{"formula": "ordered Ba₀.₅Ca₀.₅B₄O₇", "sg": "Pm", "xc": "DFT (PBEsol)", "formation energy from the elements [eV/atom]": -2.70}
{"formula": "CdAl2Te4", "sg": "I-42m", "xc": "r2SCAN+rVV10", "formation energy from the elements [eV/atom]": -0.54}
{"formula": "antifluorite rubidium(I) oxide", "xc": "DFT (r2SCAN)", "formation energy from the elements [eV/atom]": -1.06, "expt.": "formation enthalpy = -339 kJ/mol, or -1.17 eV/atom (298 K)"}
{"formula": "ThGe", "sg": "Cmcm", "xc": "DFT (r2SCAN)", "formation energy from the elements [eV/atom]": -0.80}
{"formula": "K2TeI4", "sg": "P4/mmm", "case": "no spin", "xc": "DFT (r2SCAN)", "formation energy from the elements [eV/atom]": -1.01}
{"formula": "CaAlGe", "sg": "P-6m2", "xc": "DFT (PBEsol)", "formation energy from the elements [eV/atom]": -0.47}
{"formula": "Cu₈Zn₁₅Te₆", "sg": "P-4m2", "xc": "DFT-LDA", "formation energy from the elements [eV/atom]": -0.14}
{"formula": "Rb2LiCrF6", "sg": "Fm-3m", "xc": "r2SCAN+U", "formation energy from the elements [eV/atom]": -3.15}
{"formula": "BAsO₃", "sg": "R3c", "xc": "DFT (r2SCAN)", "formation energy from the elements [eV/atom]": -1.84}
{"formula": "ZrCoBN", "sg": "P4/nmm", "xc": "DFT (r2SCAN)", "formation energy from the elements [eV/atom]": -1.07}
{"formula": "RhPo₃", "sg": "Pnma", "xc": "r2SCAN+D4", "formation energy from the elements [eV/atom]": -0.18}
{"formula": "Ba₂TiPoO₆", "sg": "R-3", "xc": "DFT (r2SCAN)", "formation energy from the elements [eV/atom]": -2.66}